Calculated properties

compound  case  method  remark  electronic energy of reaction [eV]  Gibbs free energy of reaction at 200 °C and 1 bar partial pressure of each gas [eV]  Gibbs free energy of reaction at 300 °C and 1 bar partial pressure of each gas [eV]  Gibbs free energy of reaction at 400 °C and 1 bar partial pressure of each gas [eV]
reaction Ru(C6H6)(chd)(g) + 31 O3(g) → Ru(s) + 12 CO2(g) + 31 O2(g) + 7 H2O(g)  chd: 1,3-cyclohexadiene  r²SCAN+rVV10//rev-vdW-DF2  this method missed its lab check, putting depositions too far uphill  -120.48  -132.47  -135.10  -137.65
Mo(PF₃)₆/CH₃CH₂OH process for Mo, Mo(PF₃)₆(g) + 18 CH₃CH₂OH(g) → Mo(s) + 18 CH₃CHO(g) + 6 PH₃(g) + 18 HF(g)  -  r²SCAN+rVV10//rev-vdW-DF2  this method missed its lab check, putting depositions too far uphill  31.26  10.52  6.96  3.39